[DFT-HSE06] wurtzite AlN with 8.33% Sb on the cation sublattice, stress-free, one quasi-random Al44Sb4N48 cell: static permittivity perpendicular to c (at fixed strain) = 10.36, static permittivity along c (at fixed strain) = 11.85
[harmonic transition-state theory on RPBE//rev-vdW-DF2] the reaction cyclo[C(CH2CH3)(SiI)CHCHCHCH]* → cyclo[C(CH2CH3)(Si)CHCHCHCH]* + I* on Ni-terminated δ-Ni2Si(100) (axes b < a < c): log10 of the forward rate constant in s⁻¹ (200 °C) = 12.3, log10 of the forward rate constant in s⁻¹ (300 °C) = 12.4, log10 of the forward rate constant in s⁻¹ (400 °C) = 12.5, log10 of the backward rate constant in s⁻¹ (300 °C, per site at unit coverages) = 3.0
[PBEsol ΔSCF on r2SCAN+rVV10 geometries] hydroxyl-covered monoclinic HfO2(-111) with OH densities of 2.3 nm⁻² (terminal) and 2.3 nm⁻² (bridging), surface Hf atom (bonded to 6 O, and to O of the adsorbate; 1.8 Å below the adsorbate-free surface's top heavy atom) beside intact adsorbed tBuCOOH, coverage 0.76 per nm² (remark: its lab check passed, but had no case like this; at best metastable, as a reacted form is lower; less sure for a transition metal in a compound): core-level Hf 4f7/2 binding-energy shift (relative to the substrate's own line) = 0.19 eV
[r2SCAN+rVV10] bare W(110), Cl atom (bonded to 3 W of the surface; one of 3 alike) of reacted MoCl5 (split into Cl2Mo (on W) and 3 × Cl (on W)), coverage 0.88 per nm² (remark: other products may be lower): shortest bond length Cl-W (to the surface) = 2.48 Å, longest bond length Cl-W (to the surface) = 2.61 Å, height above the adsorbate-free surface's top heavy atom = 1.9 Å
[rev-vdW-DF2] Hf in place of one Ti atom in the top plane of the Ti(0001) surface (remark: this method missed its lab check on pure metals; magnetic, but relaxed without spin): substitution energy (Hf taken from solid Hf, Ti returned to solid Ti) = 0.01 eV
[DFT-r2SCAN] rock-salt ZrN Σ3 (22-1)/(001)[1-10] asymmetric tilt grain boundary (remark: a lower structure may exist): radius of the largest interstitial hole, to the nearest nucleus = 2.21 Å
[DFT-PBEsol] Al0.67Sc0.33N:Lu (2.08 cat%), layered hexagonal structure with the layers fixed flat, stress-free, one quasi-random Al31Sc16LuN48 cell (remark: the same calculation in HSE06 missed its lab check): calculated band gap (counting any defect levels) = 1.38 eV
[harmonic transition-state theory on rev-vdW-DF2] surface reaction cyclo[CH(SiI2)CHCHCHCH]* → (C5H5)* + SiI2* over the Si-terminated (110) plane of Mo3Si (remark: this method missed its lab check on barriers; the barrier may be too low, as DFT didn't follow the whole path; the barrier may be far too high, as the path may not begin at the reactant's lowest pose): log10 of the forward rate constant in s⁻¹ (200 °C) = 2.9, log10 of the forward rate constant in s⁻¹ (300 °C) = 4.8, log10 of the forward rate constant in s⁻¹ (400 °C) = 6.2, log10 of the backward rate constant in s⁻¹ (300 °C, per site at unit coverages) = 5.4
[PBE0-D3(BJ)] gas-phase reaction Ag(NEt2) → AgH + EtN=CHMe: magnitude of the transition state's imaginary frequency = 1033 cm-1, C-H distance in the transition state (breaking bond) = 1.474 Å, Ag-N distance in the transition state (breaking bond) = 2.349 Å, Ag-H distance in the transition state (forming bond) = 1.855 Å
[PBE0-D3(BJ) on r2SCAN+rVV10 geometries] amorphous SiCN:H dielectric whose H atomic fraction is 21% (represented by Si46N32C26H28), reaction Si-C + H2O → Si-OH + H-C of one molecule with one Si-C bond, at one 1.92 Å bond picked as typical, with the attacked Si bonded to 1 H, 1 N and 2 C, and the leaving C to 4 Si at angles of 97°, 111° and 119° to the bond (remark: the same calculation in r2SCAN+rVV10 missed its lab check on reaction energies; the glass is a bond-switching model; this glass's gap and easiest reactions may be those of defects): reaction energy (from the free gas and the empty glass, negative if favourable) = -0.59 eV
[DFT-HSE06] alpha-aluminum(III) oxide in R-3c, Se substitutional on O (Se_O), with the pure elements as reservoirs (remark: not checked against measurements): formation energy with Fermi level in mid gap = 9.18 eV, most stable charge with Fermi level in mid gap = 0.00 e, formation energy with Fermi level at valence band top (charge 0) = 9.18 eV
[RPBE//rev-vdW-DF2] the reaction HCN* → CN* + H* on Al/Ir-terminated IrAl(110) (remark: not checked against measurements): reaction energy (each species adsorbed separately) = -0.59 eV
[r2SCAN-D4//PBE0-D3(BJ)] gas-phase reaction ZrCl3(NEt2) → ZrCl2(NEt2) + Cl (remark: not checked against measurements): bond dissociation enthalpy at 298 K = 490.6 kJ/mol
[r2SCAN+rVV10] NH2/NH-terminated amorphous Si3N4 (4.3 NH2/nm², 4.3 NH/nm²), inhibitor layer of 1,2-ethanedithiol (bound by ethanedithiol + NH2* → C2H5S2* + NH3), 1.16 nm² cell (remark: this method missed its lab check on layers' densities and losses; one patch of a glass that a learned potential made; the slab has a lower form; this layer may not form): saturation coverage (until sites run out or further molecules gain over 0.6 eV less than the first) = 3.4 molecules per nm²
[rev-vdW-DF2] dissociation of adsorbed C2H2 into adsorbed CHC and H on Mo/N-terminated β-Mo2N(001): C-H distance in the transition state (breaking bond) = 1.57 Å, magnitude of the transition state's imaginary frequency (rigid slab) = 766 cm-1, net Bader charge on the adsorbate in the transition state = -1.11 e, zero-point correction to the forward barrier = -0.10 eV
[optB88-vdW//r2SCAN+rVV10] H-passivated Ge(100)-2×1 with each dimer atom bonded to one H, reaction Ge-H* + GeH4 → Ge-GeH3* + H2, 1.28 nm² cell (remark: r2SCAN+rVV10 missed its lab check on barriers; other bonds change too): activation barrier (from the adsorbed state) = 1.57 eV, transition-state energy (relative to the separated reactants) = 1.30 eV
[optB88-vdW//rev-vdW-DF2] an adlayer of atomic O on Si-terminated PtSi(011) (axes b < a < c), 1.58 nm² cell (remark: not checked against measurements; the surface itself rearranges; lies above a mixture of thinner and denser layers in rev-vdW-DF2; may be far too high, as forms that rebuild the surface were set aside): mean formation energy per adsorbate (10.1 per nm², against O2(g)) = -2.94 eV
[ωB97M-V//r2SCAN+rVV10] fluorinated monoclinic ZrO2(-111), with 18.0 F per nm², ligand transfer F* + SiHCl(CH3)2 → Cl* + SiHF(CH3)2, which hands Cl to a top Zr atom (originally bonded to 5 F and 3 O), 1.33 nm² cell (remark: not checked against measurements; includes a rearrangement after desorption; the ligand ends on another atom; the starting site has a lower form; the surface is metastable, as it has a lower form): desorption energy of the gaseous product = -0.34 eV
[B2GP-PLYP-D3(BJ)//ωB97X-D3(BJ)] ion-pair production in the gas phase (e + WCl5(OH2) → H2O⁺ + WCl5⁻ + e) (remark: not checked against measurements): thermochemical threshold energy at 0 K = 9.82 eV
[DFT-PBEsol] alpha′-InAg3 in Pm-3m (remark: not checked against measurements): electron-phonon coupling constant λ = 0.306, transport electron-phonon coupling constant λ_tr = 0.317, logarithmic average phonon energy ω_log = 9.18 meV
[r2SCAN+rVV10] GaAs(110) slab with 0.7 HF per nm² adsorbed on its originally bare surface, 1.35 nm² cell: number of broken back bonds in the cell = 0.0
[DFT (LDA)] wurtzite Ga0.75Sc0.25N with 16.7% La on the cation sublattice, stress-free, one quasi-random Ga28Sc12La8N48 cell, lowest unconstrained path found for polarization reversal in 48 formula units (remark: not checked against measurements): switching barrier = 35.4 meV per formula unit
[PBEsol on HSE06 geometries] indium gallium zinc oxide in P2/m, antisite Zn on the Ga sublattice paired with antisite Zn on the Ga sublattice (Zn_Ga–Zn_Ga), Ga and Zn ordered in rows, charge 0, spin 1, about C2h symmetry (remark: a mean over unlike nuclei or directions; not a gapped ground state in this method): net spin on all the Ga atoms = 0.00 electrons, net spin on all the In atoms = 0.00 electrons, net spin on all the O atoms = 1.77 electrons, net spin on all the Zn atoms = 0.23 electrons
[harmonic transition-state theory on RPBE//rev-vdW-DF2] CHC* → C2* + H* on Ru(10-15): log10 of the forward rate constant in s⁻¹ (200 °C) = 5.8, log10 of the forward rate constant in s⁻¹ (300 °C) = 7.1, log10 of the forward rate constant in s⁻¹ (400 °C) = 8.1, log10 of the backward rate constant in s⁻¹ (300 °C, per site at unit coverages) = 6.5
[HSE06 on r2SCAN geometries] amorphous 2:1:2 indium-gallium-zinc oxide, O atom (bonded to 1 In, 2 Ga and 1 Zn; 3.40 Å from the defect) at an O vacancy holding two H (charge 0; as two H on metals; the missing O was bonded to 2 In, 1 Ga and 1 Zn; nearest metals Zn at 1.9 Å, In at 2.2 Å, Ga at 2.3 Å, In at 2.6 Å and Zn at 3.1 Å) (remark: such values missed their lab check; a learned potential made the glass; includes a lasting rearrangement of the glass): quadrupole coupling C_Q of ¹⁷O = -3.58 MHz
[DFT-r2SCAN] rocksalt-structured AlN with substitutional Si (6.25% of cation sites) and charge-compensating cation vacancies (2.08% of cation sites), stress-free, one quasi-random Al44Si3N48 cell (remark: the same calculation in r2SCAN+rVV10 missed its lab check): energy relative to the wurtzite phase = 342.8 meV per formula unit
[DD-PBE0 on HSE06 geometries] alpha-quartz SiO2 in P3221, Hf on Si's site next to interstitial O, charge -1, spin 1/2, about C1 symmetry, nucleus: O with 1 Si at 1.68 Å and 1 Hf at 2.05 Å, part of the defect, 2.05 Å from the atom with the most spin: isotropic ¹⁷O hyperfine coupling a = -31.5 MHz, axial ¹⁷O hyperfine coupling b (A∥ = a + 2b) = -74.4 MHz, quadrupole coupling eQVzz/h of ¹⁷O = -5.11 MHz, net spin on the atom (in its Voronoi cell) = 0.426 electrons
[ωB97X-D3(BJ)] gaseous MoO2FCl⁺, doublet, cation of: chlorofluorodioxomolybdenum: zero-point energy = 0.255 eV, lowest harmonic wavenumber = 163 cm-1, highest harmonic wavenumber = 1067 cm-1
[r2SCAN-D4//PBE0-D3(BJ)] gas-phase reaction ScCl3(NMe3) → ScCl3 + NMe3 (remark: not checked against measurements): bond dissociation enthalpy at 298 K = 171.5 kJ/mol
[PBE0-D3(BJ)/SMD//B3LYP-D4] F⁻-induced Ge–Si bond scission in the SiGe model cluster GeH(GeH3)(SiH3)-SiH3 in water, 3 further explicit waters, etchant at 1 mol/L, direct path with no adduct (remark: this method missed its lab check; ωB97M-V's barriers for Ge and SiGe are far above those from measured etch rates): Gibbs energy barrier at 25 °C (largest rise from the reactants or any minimum reached first) = 182.0 kJ/mol, log10 of the Eyring rate per bond in s⁻¹ (25 °C, 1 mol/L of etchant) = -19.1
[DFT-PBEsol] perovskite cell of 4 SrTiO3 units with 1 of its titanium atoms replaced by zirconium, stress-free, space group P1, pseudocubic axes a ≤ b ≤ c (remark: the same calculation in r2SCAN+rVV10 missed its lab check; the cell is polar, so this may be a frozen ferroelectric's response; omits the quantum motion that keeps real SrTiO3 non-polar): soft-mode frequency along a = 92 cm-1, soft-mode frequency along b = 94 cm-1, soft-mode frequency along c = 47 cm-1, soft-mode share of the ionic permittivity along a = 0.15, soft-mode share of the ionic permittivity along b = 0.20, soft-mode share of the ionic permittivity along c = 0.16
[r2SCAN+rVV10] bare molybdenum(110), bis(tert-butylimido)bis(dimethylamido)molybdenum adsorbed on a full inhibitor layer of butanal (bound by butanal → C4H7O* + ½ H2; 5.9 per nm²), 1.54 nm² cell (remark: not checked against measurements): molecular adsorption energy (negative if bound) = -0.70 eV